Calculations on the band of the bend of CH bonded to two C and O (mixed with the umbrella of CH3 bonded to C; 3 modes per cell) at the reacting site after the step O-SiMe3* + [AlMe2(OiPr)]2 → O-Al2Me3(OiPr)2* + SiMe4 (earlier: SiMe3(NMe2) binds at O-H and loses NMe2 as HNMe2) on α-cristobalite SiO2(101) with 4.9 single silanols per nm² (1.6 nm² cell) with PBEsol (remark: such values missed their lab check in r2SCAN+rVV10; the product may have lower forms) yield an intensity-weighted mean harmonic frequency of 1310 cm-1.